Computed values

Formula & Symmetry & System & Functional & Remark & Result \\
\hline
CoSn4 & Ccce & (110) surface, 8.2 Å film & HSEsol & doubtful: it includes the strain energy of another functional's geometry & specific surface energy 0.81 J m⁻² \\
Na3Tl2Br5 & C2/m & - & DFT-PBEsol & - & volume per atom 30.2 Å³/atom \\
hexagonal ordered Zr$_{0.5}$Ti$_{0.5}$As(11$\bar{2}$0) & P6$_3$mc, no. 186 & film 9.2 angstroms in thickness & DFT-PBEsol & - & calculated band gap E$_g$ 0.00 eV \\
tetragonal SrHN(110) & I4mm, no. 107 & film 15.9 angstroms in thickness & DFT-r2SCAN & - & EA 0.98 eV \\